crystal	symmetry	system	theory	remark	result
Bi3SbO2S4	Cm	-	WC	-	m_e* 0.25 m0
Pd7SnP2	Fmmm	-	BEEF-vdW	doubtful: it includes the strain energy of another functional's geometry	E_form -0.5 eV per atom
TaNb2Mo3Co15Pt3	P1	-	PBEsol	-	net spin moment 0.2 μB per atom
ZnAl	P4/mmm	(110) surface, 11.9 Å film	PBEsol	-	electron work function 4.5 eV
FeNi4Zn3	P4/mmm	-	r2SCAN	-	density of states within about 0.4 eV of the Fermi energy 0.480 states/eV per atom; spin polarization ratio near the Fermi energy -32.62 %; largest atomic spin magnetic moment 3.007 μ_B
InCu3O2	Cmce	-	SevenNet-l3i5 (machine-learned potential)	-	G_VRH 6.92 GPa; VRH-averaged elastic modulus E 19.85 GPa; ν_VRH 0.435; v_L (polycrystal) 3.166 km s⁻¹; transverse sound velocity v_t of the polycrystalline aggregate 1.075 km s⁻¹; θ_D from elastic constants 145.7 K
Sr4HgPb2(0001)	R-3m	film 9.2 angstroms in thickness	HSE06	-	theoretical minimum direct band gap 0.762 eV
Mg2Sc3Ag	P4/mmm	-	PBEsol	-	B_0 60 GPa
Mg3Rh2Zn4	C2/m	(100) surface, 8.3 Å film	HSE12s	doubtful: it includes the strain energy of another functional's geometry	surface energy γ 1.4 J m-2
BaZnSn	Cmc21	-	PBEsol	-	density of states within about 0.4 eV of the Fermi energy 0.402 states/eV per atom
Sr2PdAuIn4	Amm2	(010) surface, 11.4 Å film	PBEsol	doubtful	density of states within about 0.2 eV of the Fermi energy 0.572 states/eV per atom
rhombohedral UCdO4	-	Tl_Cd, 1 in every 4 substituted	HSE06	doubtful: it includes the strain energy of another functional's geometry	substitution energy 2.1 eV
Ca3Ga4Si2	-	(110)-oriented film, thickness: approx. 8 Å, indexing: ordered cell	HSE06	doubtful: this k-mesh is coarse for a metal	electron work function 4.1 eV
ZnSnS3	R-3	-	HSE06+D3	-	crystallographic density D_x 4.308 g/cm3; nearest-neighbor distance averaged over all atoms 2.331 Å; unit-cell parameter a 6.356 Å; lattice constant c 18.53 Å; mean interatomic distance between tin and its 6 nearest neighbouring atoms 2.547 Å
BaMgAuAg	R3m	V_Ba[0], calculated in a cell of 32 atoms	r2SCAN+SOC	-	density of states within about 0.4 eV of the Fermi energy 0.452 states/eV per atom
Cs2GeBr6(1 1 1)	Fm-3m	film 12.3 angstroms in thickness	PET-OMAD-S+D3(BJ) (machine-learned potential)	-	surface energy γ 0.2 J m-2
WNiSi	-	(001) film, about 10 Å thick (on the ordered crystal's own axes), with Ti for the outermost W	r2SCAN	-	density of states within about 0.2 eV of the Fermi energy 0.710 states/eV per atom
spinel zinc gallate	Fd-3m	Se_Ga, 1 in every 8 substituted	GAM	-	net spin magnetic moment per cell 0.998 μ_B; largest atomic spin magnetic moment 0.429 μ_B
Ru3GaAl2(0 1 0)	Cmmm	film 19.0 angstroms in thickness	PBEsol	-	density of states within about 0.2 eV of the Fermi energy 0.931 states/eV per atom
Ti3InN	R-3m	-	r2SCAN	-	volume per atom 15 Å^3/atom
LaOs2B2	Fddd	neutral Xe interstitial, 30-atom cell, from the pure elements	r2SCAN+SOC	doubtful: it includes the strain energy of another functional's geometry	defect formation energy 10.6 eV
PtPdNi2SiGe3	Pm	-	LAK	-	density of states within about 0.4 eV of the Fermi energy 0.298 states/eV per atom
strontium stannate	P21/m	H_i[0], calculated in a cell of 30 atoms	PBEsol	doubtful: the moment doesn't fit the electron count, so bands are partly filled on this k-mesh	net spin magnetic moment per cell 0.889 μ_B; largest atomic spin magnetic moment 0.152 μ_B
LaAuInGa2	-	(100) film, about 9 Å thick ({100} on the underlying tetragonal axes), with Tl for the outermost Ga	r2SCAN	-	density of states within about 0.2 eV of the Fermi energy 0.657 states/eV per atom